According to r²SCAN, tetragonal Ag3Al2O9Si2 [I4_1/amd] has a ρ_calc of 3.40 g/cm³, a cohesive energy Ec of 5.20 eV atom⁻¹ and a density of states at the Fermi level of 0.351 per eV per atom. At the r²SCAN level, Zr3O3N2 [Cm] shows a ρ_calc of 5.08 g/cm³, a decomposition energy (negative if stable) of 3 meV atom⁻¹ and a cohesive energy Ec of 7.30 eV atom⁻¹. At the r²SCAN level, rhombohedral Sc3ZrC2NH2 [R3m] shows a ρ_calc of 4.31 g/cm³, a decomposition energy (negative if stable) of 30 meV atom⁻¹, a cohesive energy Ec of 5.81 eV atom⁻¹ and a density of states at the Fermi level of 0.13 per eV per atom. At the r²SCAN level, TiSe3 [P21/m] shows a ρ_calc of 5.22 g/cm³, a decomposition energy (negative if stable) of 23 meV atom⁻¹ and a cohesive energy Ec of 4.02 eV atom⁻¹. According to r²SCAN, orthorhombic O4TaTl3 [Imm2] has a ρ_calc of 8.30 g/cm³ and a cohesive energy Ec of 4.97 eV atom⁻¹. According to r2SCAN+U+rVV10, NiSiF6 [R-3] has a ρ_calc of 4.00 g/cm³ and a decomposition energy (negative if stable) of -42 meV atom⁻¹. According to BEEF-vdW, Ca6MgCu22 [Fm-3m] has a ρ_calc of 5.65 g/cm³, a decomposition energy (negative if stable) of 18 meV atom⁻¹ and a density of states at the Fermi level of 0.39 per eV per atom. According to r²SCAN, orthorhombic Ac2NiSi [Amm2] has a ρ_calc of 8.33 g/cm³, a decomposition energy (negative if stable) of 78 meV atom⁻¹, a cohesive energy Ec of 4.55 eV atom⁻¹ and a density of states at the Fermi level of 0.61 per eV per atom. According to r²SCAN, rhombohedral AsF6Li [R-3] has a ρ_calc of 3.51 g/cm³ and a decomposition energy (negative if stable) of -137 meV atom⁻¹. According to r²SCAN, monoclinic BrMoO4Tm [C2/m] has a ρ_calc of 5.67 g/cm³ and a decomposition energy (negative if stable) of 8 meV atom⁻¹. According to r²SCAN, orthorhombic Ba2HLuO5Zr [Pmma] has a ρ_calc of 6.82 g/cm³, a decomposition energy (negative if stable) of 23 meV atom⁻¹ and a cohesive energy Ec of 6.19 eV atom⁻¹. According to r²SCAN, cubic B3Fe11 [Fm-3m] has a ρ_calc of 7.18 g/cm³, a decomposition energy (negative if stable) of 87 meV atom⁻¹, a cohesive energy Ec of 5.06 eV atom⁻¹ and a density of states at the Fermi level of 0.56 per eV per atom. According to r²SCAN, MoAs2S [P-1] has a ρ_calc of 5.65 g/cm³, a decomposition energy (negative if stable) of 20 meV atom⁻¹, a cohesive energy Ec of 4.03 eV atom⁻¹ and a density of states at the Fermi level of 0.12 per eV per atom. According to r²SCAN, orthorhombic Na2O13Si6 [Aea2] has a ρ_calc of 2.35 g/cm³, a decomposition energy (negative if stable) of 7 meV atom⁻¹ and a cohesive energy Ec of 6.08 eV atom⁻¹. At the r²SCAN level, BaCaIr4 [P-3m1] shows a ρ_calc of 13.78 g/cm³, a decomposition energy (negative if stable) of 156 meV atom⁻¹, a cohesive energy Ec of 5.73 eV atom⁻¹ and a density of states at the Fermi level of 0.79 per eV per atom. At the r2SCAN+U level, monoclinic Ca8Fe2Mg5O48Si16 [C2] shows a ρ_calc of 3.34 g/cm³ and a decomposition energy (negative if stable) of 23 meV atom⁻¹.